the gas-phase ion-pair formation e⁻ + TaMeCl → TaMe⁺ + Cl⁻ + e⁻; ωB97M-V//ωB97X-D3(BJ) (remark: not checked against measurements; a ground state's spin is unsure); thermochemical threshold energy at 0 K 8.10 eV
dissociative electron attachment to gas-phase LaCl3(NH3) yielding LaCl2(NH3)⁻ + Cl; B2GP-PLYP-D3(BJ)//ωB97X-D3(BJ) (remark: not checked against measurements); thermochemical threshold energy at 0 K 4.70 eV
the gas-phase dissociative ionization e⁻ + AlMe(NMe3) → Al(NMe3)⁺ + CH3 + 2 e⁻; PBE0-D3(BJ)//ωB97X-D3(BJ) (remark: not checked against measurements); thermochemical threshold energy at 0 K 7.55 eV
the gas-phase dissociative ionization e⁻ + SiH2(nPr) → SiH2⁺ + nPr + 2 e⁻; B2GP-PLYP-D3(BJ)//ωB97X-D3(BJ) (remark: not checked against measurements); thermochemical threshold energy at 0 K 11.54 eV
the gas-phase dissociative ionization e⁻ + AsHPh → AsH + Ph⁺ + 2 e⁻; CCSD(T)//ωB97X-D3(BJ) (remark: not checked against measurements); thermochemical threshold energy at 0 K 11.28 eV
gas-phase dissociative ionization e⁻ + MoPhCl5 → MoCl5⁺ + Ph + 2 e⁻; PBE0-D3(BJ)//ωB97X-D3(BJ) (remark: not checked against measurements); thermochemical threshold energy at 0 K 9.91 eV
the gas-phase dissociative electron attachment e⁻ + Al(O2CH)3 → Al(O2CH)2 + O2CH⁻; ωB97M-V//ωB97X-D3(BJ) (remark: not checked against measurements); thermochemical threshold energy at 0 K 2.68 eV
gas-phase dissociative electron attachment e⁻ + CuCp(NCMe) → Cu(NCMe)⁻ (as loosely held pieces) + Cp, NCMe: acetonitrile; PBE0-D3(BJ)//ωB97X-D3(BJ) (remark: not checked against measurements); thermochemical threshold energy at 0 K 2.16 eV
the gas-phase ion-pair formation e⁻ + ZnCl(NEtMe) → Zn(NEtMe)⁺ + Cl⁻ + e⁻; PBE0-D3(BJ)//ωB97X-D3(BJ) (remark: not checked against measurements); thermochemical threshold energy at 0 K 8.10 eV
gas-phase electron-impact dissociative ionization SiF2(NH2)2 + e⁻ → NH2⁺ + SiF2(NH2) + 2e⁻; B2GP-PLYP-D3(BJ)//ωB97X-D3(BJ) (remark: not checked against measurements); thermochemical threshold energy at 0 K 16.06 eV
gas-phase dissociative electron attachment e⁻ + ZrCl4(PMe3) → ZrCl3(PMe3) + Cl⁻; PBE0-D3(BJ)//ωB97X-D3(BJ) (remark: not checked against measurements); thermochemical threshold energy at 0 K 1.10 eV
dissociative electron attachment to gas-phase TaO2H yielding O⁻ and Ta(O)H; r2SCAN-D4//ωB97X-D3(BJ) (remark: not checked against measurements; a ground state's spin is unsure); thermochemical threshold energy at 0 K 5.81 eV
the gas-phase ion-pair formation e⁻ + MoCl5(AsH3) → MoCl5⁻ + AsH3⁺ + e⁻; PBE0-D3(BJ)//ωB97X-D3(BJ) (remark: not checked against measurements); thermochemical threshold energy at 0 K 6.09 eV
GaF2(C2H4)⁺ formation from gas-phase GaF3(C2H4) (e⁻ + GaF3(C2H4) → GaF2(C2H4)⁺ + F + 2e⁻); PBE0-D3(BJ)//ωB97X-D3(BJ) (remark: not checked against measurements); thermochemical threshold energy at 0 K 12.75 eV
gas-phase dissociative electron attachment e⁻ + ZnEt2(NMe3) → ZnEt(NMe3) + C2H5⁻; ωB97M-V//ωB97X-D3(BJ) (remark: not checked against measurements); thermochemical threshold energy at 0 K 3.16 eV
gas-phase dissociative ionization e⁻ + Hacac → CH3C(O)CHC(CH2)OH + H⁺ + 2 e⁻, parent molecule: acetylacetone (enol); CCSD(T)//ωB97X-D3(BJ); thermochemical threshold energy at 0 K 17.50 eV